First-principles data

PBEsol gives HfN [P63/mmc] a density of states within about 0.2 eV of the Fermi level of 0.254 states/eV per atom and a mean Fermi velocity of 5.106 10⁵ m/s.
PW91 predicts that the (11-20) AgCuInPd surface [P3m1, #156] (6.1 Å thin film) (remark: doubtful) has a density of states within about 0.2 eV of the Fermi level of 0.357 states/eV per atom.
PBE+D3(BJ) predicts that an ultrathin sheet of MoReSe4 [Cm, #8] (thickness 1 layer) has a density of states within about 0.2 eV of the Fermi level of 0.432 states/eV per atom.
vdW-DF predicts that a (0001) film of Ni2In3 (about 10 Å thick, with Au for the outermost In) has a density of states within about 0.2 eV of the Fermi level of 0.530 states/eV per atom.
AM05 predicts that the (010) Co2HfSi2W surface [Pmc21, #26] (7.1 Å thin film) has a density of states within about 0.2 eV of the Fermi level of 0.993 states/eV per atom.
PBEsol gives a thin film exposing the (10-10) face of Al2Ru (film thickness ~15 Å, {211}-oriented with respect to the parent cubic axes, Mg in place of the outermost Al) (remark: doubtful) a density of states within about 0.2 eV of the Fermi level of 0.616 states/eV per atom.
PBEsol gives the (101) surface of HfWO4 [P4/mmm] (5.7 Å film) a density of states within about 0.2 eV of the Fermi level of 0.640 states/eV per atom.
PBE predicts that the (11-20) CoIr surface [R-3m, #166] (7.8 Å thin film) has a density of states within about 0.2 eV of the Fermi level of 1.406 states/eV per atom, a spin polarisation near the Fermi level of -14.64 % and a largest spin moment on one atom of 1.763 μB.
WC gives the (11-20) N4NbTi3 surface [R-3m, #166] (6.0 Å thin film) a density of states within about 0.2 eV of the Fermi level of 0.520 states/eV per atom.
PBE gives the (11-20) CGeSiSn surface [R3m, #160] (9.3 Å thin film) a density of states within about 0.2 eV of the Fermi level of 0.258 states/eV per atom.
rev-vdW-DF2 predicts that a sheet of 2H-VS2 [P63/mmc] (2 layers) has a density of states within about 0.2 eV of the Fermi level of 0.478 states/eV per atom, a spin polarisation near the Fermi level of -18.18 % and a largest spin moment on one atom of 0.759 μB.
r2SCAN gives 1T-tantalum disulfide a density of states within about 0.2 eV of the Fermi level of 0.510 states/eV per atom and a mean Fermi velocity of 5.256 10⁵ m/s.